First-principles data

* Zn2PN3 (Cmc21): Boltzmann equation in r2SCAN relative coherence contribution to the lattice thermal conductivity at 300 K (BTE, r2SCAN) 1.00 %, κL anisotropy (max/min) at 300 K from the r²SCAN phonon BTE 1.26, r2SCAN BTE phonon thermal conductivity κph in the direction of poorest heat conduction at 300 K 26.95 W m-1 K-1, mean ratio of phonon line width to phonon frequency at 300 K (DFT-BTE, r2SCAN) 1.10 %, average lattice thermal conductivity at 300 K from the Boltzmann transport equation with r2SCAN 30.13 W m-1 K-1, r²SCAN κl,avg at T = 300 K and grain size d = 20 nm 4.34 W m-1 K-1
* Cd2SiO4 (Pnma): Boltzmann equation in r2SCAN relative coherence contribution to the lattice thermal conductivity at 300 K (BTE, r2SCAN) 11.45 %, maximum-to-minimum directional phonon thermal conductivity ratio at 300 K from the r²SCAN functional 1.37, minimum over directions of the r2SCAN lattice thermal conductivity (LTC) at 300 K 1.74 W m-1 K-1, mean relative phonon linewidth at 300 K (r2SCAN) 3.5 %, average lattice thermal conductivity at 300 K from the Boltzmann transport equation with r2SCAN 1.98 W m-1 K-1
* La3InO6 (Cmc21): Boltzmann equation in r2SCAN relative coherence contribution to the lattice thermal conductivity at 300 K (BTE, r2SCAN) 12.18 %, κL anisotropy (max/min) at 300 K from the r²SCAN phonon BTE 1.47, minimum over directions of the r2SCAN lattice thermal conductivity (LTC) at 300 K 2.64 W m-1 K-1, mean ratio of phonon line width to phonon frequency at 300 K (DFT-BTE, r2SCAN) 2.72 %, average lattice thermal conductivity at 300 K from the Boltzmann transport equation with r2SCAN 3.17 W m-1 K-1
* MgMo3S4 (P-1): Boltzmann equation in r2SCAN relative coherence contribution to the lattice thermal conductivity at 300 K (BTE, r2SCAN) 11.92 %, κL anisotropy (max/min) at 300 K from the r²SCAN phonon BTE 1.59, r2SCAN BTE phonon thermal conductivity κph in the direction of poorest heat conduction at 300 K 1.85 W m-1 K-1, mean ratio of phonon line width to phonon frequency at 300 K (DFT-BTE, r2SCAN) 3.62 %, average κL (r2SCAN, 300 K) 2.27 W m-1 K-1
* CaAl2O4 (P21/c): Boltzmann equation in r2SCAN relative coherence contribution to the lattice thermal conductivity at 300 K (BTE, r2SCAN) 32.07 %, mean relative phonon linewidth at 300 K (r2SCAN) 2.0 %
* Li2Ni3F8 (C2/m): Boltzmann equation in r2SCAN relative coherence contribution to the lattice thermal conductivity at 300 K (BTE, r2SCAN) 4.01 %, mean relative phonon linewidth at 300 K (r2SCAN) 1.5 %
* CaAl4O7 (C2/c): Boltzmann equation in r2SCAN relative coherence contribution to the lattice thermal conductivity at 300 K (BTE, r2SCAN) 6.95 %, κL anisotropy (max/min) at 300 K from the r²SCAN phonon BTE 1.53, r2SCAN BTE phonon thermal conductivity κph in the direction of poorest heat conduction at 300 K 7.99 W m-1 K-1, mean ratio of phonon line width to phonon frequency at 300 K (DFT-BTE, r2SCAN) 1.18 %, average κL (r2SCAN, 300 K) 9.69 W m-1 K-1
* CdAlBiTe (R3m): Boltzmann equation in r2SCAN+rVV10 relative coherence contribution to the lattice thermal conductivity at 300 K (BTE, r2SCAN) 1.00 %, κL anisotropy (max/min) at 300 K from the r²SCAN phonon BTE 1.13, r2SCAN BTE phonon thermal conductivity κph in the direction of poorest heat conduction at 300 K 5.76 W m-1 K-1, mean ratio of phonon line width to phonon frequency at 300 K (DFT-BTE, r2SCAN) 1.10 %, average lattice thermal conductivity at 300 K from the Boltzmann transport equation with r2SCAN 6.25 W m-1 K-1
* Cu3TaTe4 (P-43m): Boltzmann equation in r2SCAN relative coherence contribution to the lattice thermal conductivity at 300 K (BTE, r2SCAN) 0.99 %, κL anisotropy (max/min) at 300 K from the r²SCAN phonon BTE 1.00, r2SCAN BTE phonon thermal conductivity κph in the direction of poorest heat conduction at 300 K 4.37 W m-1 K-1, mean ratio of phonon line width to phonon frequency at 300 K (DFT-BTE, r2SCAN) 1.27 %, average κL (r2SCAN, 300 K) 4.37 W m-1 K-1
* MgSc2Te4 (Fd-3m): Boltzmann equation in r2SCAN+rVV10 relative coherence contribution to the lattice thermal conductivity at 300 K (BTE, r2SCAN) 4.32 %, κL anisotropy (max/min) at 300 K from the r²SCAN phonon BTE 1.00, r2SCAN BTE phonon thermal conductivity κph in the direction of poorest heat conduction at 300 K 3.84 W m-1 K-1, mean ratio of phonon line width to phonon frequency at 300 K (DFT-BTE, r2SCAN) 1.39 %, average lattice thermal conductivity at 300 K from the Boltzmann transport equation with r2SCAN 3.84 W m-1 K-1
* Tb7Cu3Te12 (P1): Boltzmann equation in r2SCAN relative coherence contribution to the lattice thermal conductivity at 300 K (BTE, r2SCAN) 11.95 %, κL anisotropy (max/min) at 300 K from the r²SCAN phonon BTE 1.88, r2SCAN BTE phonon thermal conductivity κph in the direction of poorest heat conduction at 300 K 0.84 W m-1 K-1, mean ratio of phonon line width to phonon frequency at 300 K (DFT-BTE, r2SCAN) 2.41 %, average κL (r2SCAN, 300 K) 1.33 W m-1 K-1
* alpha-SrTa2O6: Boltzmann equation in r2SCAN relative coherence contribution to the lattice thermal conductivity at 300 K (BTE, r2SCAN) 10.85 %, mean ratio of phonon line width to phonon frequency at 300 K (DFT-BTE, r2SCAN) 2.05 %